DFT results

r2SCAN meta-GGA run on B3C2La2 [P2/m, monoclinic] finished: formation energy = -0.5 eV per atom
r2SCAN meta-GGA run on Ga2S3 [P2_1/c, monoclinic] finished: formation energy = -0.8 eV per atom; vs experimental value: Ga2S3 (Cc): formation enthalpy -122.8 kcal/mol, or -1.065 eV/atom (298 K)
r2SCAN meta-GGA run on Ag4F10Pu [I4/m, tetragonal] finished: formation energy = -2.1 eV per atom
r2SCAN meta-GGA run on La12MgAl3 [P4/mmm] finished: formation energy = -0.2 eV per atom
r2SCAN meta-GGA run on AuBa4Zn2 [Cmcm, orthorhombic] finished: formation energy = -0.3 eV per atom
r2SCAN meta-GGA run on Li3Sb [Fm-3m, cubic] finished: formation energy = -0.7 eV per atom
r2SCAN meta-GGA run on PdTa3W2 [P4/mmm, tetragonal] finished: formation energy = -0.1 eV per atom
r²SCAN+rVV10 run on Cl8Mg3Sn [R-3m, rhombohedral] finished: formation energy = -1.9 eV per atom
r2SCAN meta-GGA run on CuGa2La [Cmcm, orthorhombic] finished: formation energy = -0.5 eV per atom
r2SCAN meta-GGA run on O6TeZn3 [C2/c, monoclinic] finished: formation energy = -1.5 eV per atom
r2SCAN meta-GGA run on Ba2Li2O6Ru [C2/m, monoclinic] finished: formation energy = -2.1 eV per atom
r2SCAN meta-GGA run on Ac2HoO6Y [P2_1/c, monoclinic] finished: formation energy = -3.8 eV per atom
r²SCAN+rVV10 run on AsBi2SY4 [P2/m, monoclinic] finished: formation energy = -1.6 eV per atom
r²SCAN+rVV10 run on I5InTl4 [I4/m, tetragonal] finished: formation energy = -0.7 eV per atom
r2SCAN meta-GGA run on AgMg2Zn2 [C2/c, monoclinic] finished: formation energy = -0.1 eV per atom
r²SCAN+rVV10 run on CsCeSnSe4 [P21/m] finished: formation energy = -1.4 eV per atom